{"formula": "a-InGaZnO₄ (cooling rate 3 K/ps)", "case": "In atom (with a share of the trapped electrons; neighbours O at 2.16, 2.26 and 2.43 Å; nearest metal Zn at 2.92 Å; 3.52 Å from the defect) at interstitial H (charge -1; as a hydroxyl; nearest metals Ga at 2.4 Å, In at 2.7 Å, Ga at 2.7 Å, In at 2.9 Å and Ga at 3.2 Å)", "xc": "LAK ΔSCF on r2SCAN geometries", "remark": "not checked against measurements; a learned potential made the glass; it may ionize in a larger cell; metals trap two of the electrons, and in HSE06 such forms are almost never as stable as charge +1; without the cell's charged background, about 0.2 eV higher per unit of positive charge", "In 3d core-level binding energy shift relative to the In average in the defect-free film [eV]": -0.42}
{"formula": "MoP", "sg": "P6̄m2", "case": "freestanding 1.68 nm (101̄0) film, 12 at. layers, dissimilar faces, top P-term., T = 300 K, I ∥ [0001], atomic-sphere-projected", "xc": "r²SCAN", "G_layer/G_total (ballistic, layer 1 from the top, P) [%]": 4.0, "G_layer/G_total (ballistic, layer 2 from the top, Mo) [%]": 25.1, "G_layer/G_total (ballistic, layer 3 from the top, P) [%]": 1.4, "G_layer/G_total (ballistic, layer 4 from the top, Mo) [%]": 13.5, "G_layer/G_total (ballistic, layer 5 from the top, P) [%]": 1.3, "G_layer/G_total (ballistic, layer 6 from the top, Mo) [%]": 12.5}
{"formula": "gaseous IrF3", "case": "N₂ bath gas at 100 Pa, reactant at 10 Pa", "xc": "unimolecular rate theory on CCSD(T)//PBE0-D3(BJ)", "remark": "the same calculation in ωB97M-V missed its lab check on main-group rates; the program warned about an electronic state", "upper bound on the total one-step unimolecular decomposition rate constant, as log10(k/s⁻¹), at 100 °C": -27.3, "upper bound on the total one-step unimolecular decomposition rate constant, as log10(k/s⁻¹), at 200 °C": -19.0, "upper bound on the total one-step unimolecular decomposition rate constant, as log10(k/s⁻¹), at 300 °C": -13.7, "upper bound on the total one-step unimolecular decomposition rate constant, as log10(k/s⁻¹), at 400 °C": -10.0}
{"formula": "reaction Mo((CH3)3CN)2(N(CH3)2)2* → Mo((CH3)3CN)2(CH3NCH2)(N(CH3)2)* + H* on Mo(110) precovered with 3.4 N(CH3)2 per nm²", "case": "slab cell with a surface area of 1.75 nm²", "xc": "RPBE//rev-vdW-DF2", "remark": "the layer rearranges into a higher form than its reference, and a lower one may exist", "E_TS relative to the gas-phase reactant [eV]": 6.66}
{"formula": "amorphous Si3N4 with 4.3 NH2 and 4.3 NH per nm²", "case": "tetrakis(ethylmethylamido)hafnium adsorbed on a full inhibitor layer of acetylacetone (enol) (bound by Hacac + NH2* → C5H7O2* + NH3; 3.4 per nm²), less one molecule per cell,, 1.16 nm² cell", "xc": "transition-state theory on HSE06-D3(BJ)//r2SCAN+rVV10", "remark": "not checked against measurements; crowded by its periodic images; one patch of a glass that a learned potential made; the slab has a lower form; with estimated vibrations", "Arrhenius activation energy for molecular desorption (250 °C) [eV]": 1.00, "base-10 logarithm of the rate constant for desorption of the intact molecule in s⁻¹ at 150 °C": 10.0, "base-10 logarithm of the rate constant for desorption of the intact molecule in s⁻¹ at 250 °C": 12.3}
{"formula": "uncovered (110) face of tungsten", "case": "Hf atom (bonded to 3 N and 5 C) of intact adsorbed HfCp(NMe2)3, surface concentration Γ = 0.88 nm⁻²", "xc": "PBEsol ΔSCF on r2SCAN+rVV10 geometries", "remark": "its lab check passed, but had no case like this; its calibration, in a metal, may not carry over; less sure for a transition metal in a compound", "Hf 4f7/2 binding energy (referenced to the Fermi level, calibrated to one measured line) [eV]": 15.49}
{"formula": "reaction of adsorbed H₂ with adsorbed Cl to give adsorbed HCl and adsorbed H on the Si-terminated (112) surface of tetragonal MoSi₂", "xc": "harmonic transition-state theory on r2SCAN+rVV10//rev-vdW-DF2", "remark": "the same calculation in rev-vdW-DF2 missed its lab check on barriers", "log10 of the forward rate constant in s⁻¹ at 200 °C, per site at unit coverages": -2.3, "log10 of the forward rate constant in s⁻¹ at 300 °C, per site at unit coverages": -0.3, "log10 of the forward rate constant in s⁻¹ at 400 °C, per site at unit coverages": 1.1, "log10(k_rev/s⁻¹) at 300 °C, per site at unit coverages": 8.5}
{"formula": "AlN (0001) face bearing NH₃ on one in four first-layer Al atoms and NH₂ on all the others, once it has adsorbed 4.0 HF/nm²", "case": "1.00 nm² slab cell", "xc": "HSE06//r2SCAN+rVV10", "remark": "the polar slab has an unscreened field", "E_vac(modified) − E_vac(unmodified), each relative to the potential deep in the slab [eV]": 0.65}
{"formula": "amorphous In-Ga-Zn oxide (In:Ga:Zn = 5:1:3)", "case": "13 non-hydroxyl O atoms (those within 4 Å of the defect) at interstitial H (charge +1; as a hydroxyl; nearest metals Zn at 2.4 Å, In at 2.7 Å, Ga at 2.8 Å, In at 2.8 Å and Zn at 3.0 Å)", "xc": "r²SCAN", "remark": "not checked against measurements; a learned potential made the glass; without the cell's charged background, about 0.2 eV higher per unit of positive charge", "site-averaged initial-state O 1s CLBE shift relative to the same sites without the defect [eV]": 0.08}
{"formula": "uncovered (0001) face of cobalt", "case": "O atom (bonded to H and C) of intact adsorbed HCOOH, surface concentration Γ = 1.19 nm⁻²", "xc": "RPBE ΔSCF on r2SCAN+rVV10 geometries", "O 1s binding energy (referenced to the Fermi level, calibrated to one measured line) [eV]": 533.29}
{"formula": "bare Ru(0001)", "case": "ordered monolayer of the thiol C11H24S (R-SH → RS* + ½ H2, R = undecyl), 4.54 molecules per nm², 2 per cell", "xc": "optB88-vdW on rev-vdW-DF2 geometries", "remark": "not checked against measurements; noisy by about 0.05 eV", "surface work function prior to functionalisation [eV]": 5.32}
{"formula": "organosilicate glass (SiCOH) with two methyl groups to three Si (modelled as Si27C18O45H54)", "case": "reaction Si-O + CH3OH → Si-OCH3 + H-O of one molecule with one Si-O bond, at one 1.63 Å bond picked for a low transition state, with the attacked Si bonded to 4 O, and the leaving O to 2 Si at an angle of 134° to the bond", "xc": "r2SCAN on r2SCAN+rVV10 geometries", "remark": "barely checked against measurements; the glass is a bond-switching model; probably about 0.2 eV too low, to judge by coupled cluster on molecules", "relative TS energy ΔE_TS (w.r.t. the gas-phase reactant and guest-free glass) [eV]": 1.15, "E_TS − E(lowest state of the molecule beside the bond) [eV]": 1.37}
{"formula": "gas-phase dissociative ionization e⁻ + MoCl3(NCMe) → MoCl2(NCMe) + Cl⁺ + 2 e⁻", "case": "NCMe: acetonitrile", "xc": "r2SCAN-D4//ωB97X-D3(BJ)", "remark": "not checked against measurements", "0 K thermochemical threshold energy [eV]": 16.01}
{"formula": "amorphous Ga-Zn oxide (Ga:Zn = 1:1)", "case": "Ga atom (bonded to 4 O; 2.41 Å from the defect) at interstitial H (charge -1; as H on metal; nearest metals Zn at 1.7 Å, Zn at 1.9 Å, Ga at 2.4 Å, Ga at 3.2 Å and Zn at 3.3 Å)", "xc": "r²SCAN", "remark": "not checked against measurements; a learned potential made the glass; usually not the lowest form at this charge; without the cell's charged background, about 0.2 eV higher per unit of positive charge; with the core hole its sign may differ", "initial-state Ga 1s core-level shift (CLS) from the mean Ga binding energy in the defect-free film [eV]": -0.28, "initial-state chemical shift of the Ga 1s XPS binding energy from the same atom's defect-free value [eV]": -0.08}
{"formula": "a 4-atom Mo cluster on bare GaN(10-10)", "case": "lowest form found, unreacted with the surface", "xc": "r2SCAN+rVV10", "remark": "this method missed its lab check; rests on an intact structure that is metastable against reacting with the surface", "cluster binding energy per atom vs. separated adatoms on the surface (positive = bound) [eV]": 1.21, "energy to remove one atom from the cluster as an isolated adatom [eV]": 1.85, "E/atom above the bulk metal [eV]": 2.17, "per-atom atomisation energy of the adsorbed cluster into gas-phase atoms, leaving the clean slab [eV]": 3.82, "E_frag (2 + 2 atoms, fragments adsorbed) [eV]": 1.00}
{"formula": "monoclinic HfO₂(1̄11) fluorinated to 18.3 F atoms/nm²", "case": "surface F atom (bonded to Hf; 0.5 Å below the adsorbate-free surface's top heavy atom) beside intact adsorbed HCOOH, surface concentration Γ = 0.76 nm⁻²", "xc": "HSE06 ΔSCF on r2SCAN+rVV10 geometries", "remark": "its lab check passed, but had no case like this; the surface is metastable, as it has a lower form; a bond of the surface opens", "F 1s XPS binding energy referred to the vacuum level of the surface before adsorption and calibrated to a single measured peak [eV]": 691.15}
{"formula": "OH-terminated amorphous Al₂O₃ (7.2 OH nm⁻²)", "case": "tetrakis(dimethylamido)hafnium adsorbed on a full inhibitor layer of (dimethylamino)trimethylsilane (bound by SiMe3(NMe2) + H* → SiC3H9* + C2H7N; 2.7 per nm²), less one molecule per cell,, in-plane cell area 1.11 nm²", "xc": "transition-state theory on ωB97M-V//r2SCAN+rVV10", "remark": "not checked against measurements; one patch of a glass that a learned potential made; the slab has a lower form; with estimated vibrations", "Arrhenius activation energy for molecular desorption (250 °C) [eV]": 1.06, "base-10 logarithm of the rate constant for desorption of the intact molecule in s⁻¹ at 150 °C": 6.5, "base-10 logarithm of the rate constant for desorption of the intact molecule in s⁻¹ at 250 °C": 8.9, "base-10 logarithm of the rate constant for desorption of the intact molecule in s⁻¹ at 350 °C": 10.5}
{"formula": "F-Si(100) surface (2×1, 1 F on each dimer atom)", "case": "etch step (*Si)2CF2 + HF(g) → (*Si)CHF2 + *SiF (HF breaking the C-Si back bond; once the site has reacted with 1 F2; C in place of the reacting Si atom), A_cell = 1.18 nm²", "xc": "rev-vdW-DF2//r2SCAN+rVV10", "remark": "not checked against measurements", "E_ads = E(surface + reactant) − E(surface) − E(reactant) [eV]": -0.26, "energy change on forming the product from the separated reactants [eV]": -1.03}
{"formula": "SiOCH, modeled as methylated amorphous SiO₂ with 2.8 Si-CH₃ and 1.4 OH per nm²", "case": "reaction O-H* + Ru(EtCp)(dmpd) → O-Ru(EtCp)* + Hdmpd (Ru(EtCp)(dmpd) = (2,4-dimethylpentadienyl)(ethylcyclopentadienyl)ruthenium) at a full inhibitor layer of butylphosphonic acid (bound by BuPO3H2 + OH* → PC4H10O3* + H2O; 0.7 per nm²), in-plane cell area 1.45 nm²", "xc": "ωB97M-V//r2SCAN+rVV10", "remark": "not checked against measurements; one patch of a glass that a learned potential made; the slab may have a lower form", "reaction energy to the adsorbed products, relative to the separated reactants [eV]": 0.48, "ΔE_rxn (separated reactants → separated products) [eV]": 1.58}
{"formula": "reaction of H₃O⁺(aq) with the SiO₂ model cluster SiF₃-OSi(OH)₂F that hydrolyzes the Si–O bond", "case": "explicit solvation by 3 further H2O, 1 mol dm⁻³ etchant, by an associative mechanism", "xc": "ωB97M-V/SMD//B3LYP-D4", "remark": "this method missed its lab check; probably too high, as the hydronium must stay beside the bond", "ΔG(separated reactants → reactant complex) at 25 °C [kJ/mol]": 31.5, "Gibbs free energy of the first transition state (Si-O bond formation and H transfer) relative to the separated reactants at 25 °C [kJ/mol]": 55.2, "G(first intermediate, adduct) − G(separated reactants) at 25 °C [kJ/mol]": 39.2, "Gibbs free energy change from the isolated reactants to the second transition state (involving 2 H transfers) at 25 °C [kJ/mol]": 60.3, "G_rel of intermediate 2 (adduct, 25 °C, reference: reactants at infinite separation) [kJ/mol]": 55.0, "G(INT3, adduct) − G(separated reactants) at 25 °C [kJ/mol]": 63.8}
{"formula": "aqueous Si(OH)₂F-OSi(OH)₃ + H₂O₂ reaction (Si–O cleaved, etchant O–O bond preserved, SiO₂ cluster model)", "case": "explicit solvation by 3 further H2O, 1 mol dm⁻³ etchant, by an associative mechanism", "xc": "ωB97M-V/SMD//B3LYP-D4", "remark": "this method missed its lab check", "product-complex free energy at 25 °C, referenced to the free reactants [kJ/mol]": 45.8}
{"formula": "unimolecular decomposition of the free ReOF₄ cation to F + ReOF₃⁺", "xc": "ωB97M-V//ωB97X-D3(BJ)", "remark": "not checked against measurements", "D(0 K) [eV]": 3.73}
{"formula": "atomic N adsorbed on Si-terminated IrSi(011) (axes b < a < c)", "case": "slab cell with a surface area of 1.57 nm²", "xc": "r2SCAN+rVV10//rev-vdW-DF2", "remark": "not checked against measurements; the surface itself rearranges; at best metastable in rev-vdW-DF2; the thin slab's top layer has slid", "average formation energy per adsorbate with respect to N₂ gas, 10.2 adsorbates/nm² [eV]": 0.56, "average formation energy per adsorbate with respect to N₂ gas, 11.4 adsorbates/nm² [eV]": 0.58}
{"formula": "2H-MoS₂", "sg": "P6₃/mmc", "case": "S-site O, 2H polytype, at the measured lattice, charge 0, atom: Mo with 1 O at 2.07 Å and 5 S at 2.39 to 2.41 Å, 2.1 Å from the defect", "xc": "r²SCAN", "net Bader charge on Mo in the ground state [e]": 1.39, "Mo Bader charge variation ΔQ with respect to the perfect lattice [e]": 0.13}